Simulation summary

HfFeSi2 (space group Immm) was studied in r2SCAN, where its shear modulus G equals 114 GPa, its Young's modulus equals 273 GPa, its transverse contraction ratio equals 0.20, its density equals 8.64 g/cm3, its inverse volume compressibility equals 149 GPa and its universal anisotropic index equals 0.10. Within r2SCAN, Cs2U3RuO12 (space group R-3m) is found to have an average net Bader charge per Cs atom of 0.92 e, an average net Bader charge per U atom of 3.01 e, an average net Bader charge per Ru atom of 2.01 e and an average net Bader charge per O atom of -1.07 e. Fe2Rh4InGa (space group P4/mmm) was studied in r2SCAN, where its shear modulus G equals 86.5 GPa, its Young's modulus equals 227 GPa, its transverse contraction ratio equals 0.31, its density equals 10.4 g/cm3, its inverse volume compressibility equals 203 GPa and its universal anisotropic index equals 0.65. Within r2SCAN, La5Co2Ag2 (space group Cmce) is found to have a 5d-projected electron count per La site in the occupied bands of 2.3, an occupied La 5d band centre relative to EF of -1.64 eV, a 4f-projected electron count per La site in the occupied bands of 0.2, an occupied La 4f band centre relative to EF of -1.21 eV, a 3d-projected electron count per Co site in the occupied bands of 7.9 and an occupied Co 3d band centre relative to EF of -1.53 eV. Within r2SCAN+rVV10, IrPdBi6 (space group R-3) is found to have a 6p-projected electron count per Bi site in the occupied bands of 3.1 and an occupied Bi 6p band centre relative to EF of -2.86 eV. Within r2SCAN+rVV10, C7H5N3O6 (space group P-1) is found to have a hole mass mh at 12° off the b-axis of 4.7 m_e, an effective mass of holes at 22° to the a-axis of 9.4 m_e and a hole effective mass at 12° from the normal to the ab plane of 20 m_e. Within r2SCAN shifted to the HSE06 gap+SOC, Cs3BaPb2Br9 (space group P-3m1) is found to have a n∞ of 1.89, an ε∞ of 3.57, a n at 589 nm of 2.00, a zero-frequency electronic birefringence Δn(0) of 0.007, a birefringence Δn at 589 nm of 0.007 and a direct optical absorption onset E_onset at 1 μm⁻¹ of 2.76 eV. C2H8MnN10 (space group P21) was studied in r2SCAN+rVV10, where its 3d-projected electron count per Mn site in the occupied bands equals 5.2, its DOS-weighted average of E − E_VBM over occupied Mn 3d states equals -1.98 eV, its 2p-projected electron count per C site in the occupied bands equals 3.1, its DOS-weighted average of E − E_VBM over occupied C 2p states equals -6.08 eV, its 2p-projected electron count per N site in the occupied bands equals 3.3 and its DOS-weighted average of E − E_VBM over occupied N 2p states equals -5.64 eV.